DFT results

According to r2SCAN meta-GGA, argon trapped by the molybdenum vacancy in MoN (space group Pnma) (Ar next to 6 N and 8 Mo) (remark: not checked against measurements; the small cell strains the interstitial, raising its energy) has a ZPE-uncorrected E_bind(Ar_i–vacancy) with attraction taken as positive of 5.40 eV and an E_b of interstitial Ar to the vacancy (with ZPE, E_b > 0 for attraction) of 5.40 eV.
At the optB88-vdW//rev-vdW-DF2 level, the forward step from cyclo[CH2CH2CH2CH2CH2CH2CH2CH2]* to cyclo[CH2CH2CH2CH2CH2CH2CH2CH]* + H* on the Al/Cu-terminated (101) surface of θ-CuAl2 (remark: the same calculation in rev-vdW-DF2 missed its lab check) shows an E_a from the adsorbed reactant of 1.61 eV and a transition-state energy referenced to the vapour-phase reactant of 0.98 eV.
At the HSE06 hybrid DFT level, a sulfur–zinc defect pair (S_{O}–Zn_{Ga}) in monoclinic Ga2O3 (charge 0, spin 1/2, on the Ga site with 4 O at a mean 1.84 Å and the O site with 3 Ga at a mean 1.91 Å, about Cs symmetry, nucleus: Ga with 4 O at 1.83 to 1.88 Å, 3.21 Å from the atom with the most spin, mean of 2 alike) (remark: this charge is never the stable one) shows a ⁶⁹Ga quadrupole coupling constant of 17.1 MHz, an EFG asymmetry parameter η of 0.23, a Voronoi spin population of the atom of 0.001 electrons, a site-projected net spin of s character (PAW sphere) of -0.001 electrons and a local p-channel spin population (PAW-sphere projection) of -0.002 electrons.
At the r2SCAN+rVV10 level, wurtzite AlN with Li on 2.08% of the cation sites and Hf on 4.17% of the cation sites (stress-free, one quasi-random Al45Hf2LiN48 cell, uniform polarization reversal through the layered hexagonal structure) shows a volume per cation at the transition state of 19.99 Å^3, an axial ratio c/a of the saddle-point configuration of 1.302 and a calculated energy band gap (at the transition state) of 3.58 eV.
At the B3LYP-D4/C-PCM level, the second transition state in the aqueous cleavage of the Ge-Ge bond of Ge(GeH3)(OH)2-GeH3 (a cluster model of germanium) by F⁻ (6 further explicit waters, etchant at 1 mol/L, associative path; at this point: Ge-Ge breaks) shows a Ge–Ge distance to the leaving group of 3.580 Å and an unsigned wavenumber of the imaginary mode of 49 cm-1.
At the LAK on r2SCAN geometries level, an In atom (bonded to 5 O; 2.75 Å from the defect) at interstitial H (charge -1; as a hydroxyl; nearest metals Ga at 2.3 Å, Ga at 2.4 Å, In at 2.7 Å, In at 2.8 Å and In at 3.0 Å) in amorphous In-Ga-Zn oxide (In:Ga:Zn = 2:3:1) (remark: such values missed their lab check, which had only other elements; a learned potential made the glass; metals trap two of the electrons, and in HSE06 such forms are almost never as stable as charge +1; includes a lasting rearrangement of the glass) shows a ¹¹⁵In NMR quadrupolar coupling parameter C_Q of -352 MHz.
According to HSE06 hybrid DFT, a scandium–vacancy defect pair (Sc_{Ga}–V_{N}) in hexagonal GaN (charge -1, spin 1, about Cs symmetry, nucleus: N with 4 Ga at 1.92 to 2.00 Å, 3.64 Å from the atom with the most spin, mean of 4 alike) (remark: the ground state is unsure) has an isotropic ¹⁴N hfcc of 16.6 MHz, a ¹⁴N anisotropic hyperfine constant b (A∥ = a + 2b) of 1.58 MHz, a ¹⁴N nuclear quadrupole coupling constant of -0.18 MHz, an EFG asymmetry parameter η of 0.43, a Voronoi spin population of the atom of 0.072 electrons and a site-projected net spin of s character (PAW sphere) of 0.011 electrons.
At the harmonic transition-state theory on RPBE//rev-vdW-DF2 level, the reaction Ni(CO)4* → Ni(CO)3* + CO* on Ni-terminated δ-Ni2Si(100) (axes b < a < c) precovered with 7.6 H per nm² (1.05 nm² cell) (remark: the barrier may be too high, as the path starts above the reactants' lowest state; the layer rearranges into a higher form than its reference, and a lower one may exist; may be too fast, as any rise to the separated fragments isn't counted) shows a common logarithm of the reaction probability per surface collision from the gas phase at 300 °C, layer blocking not included of -4.3.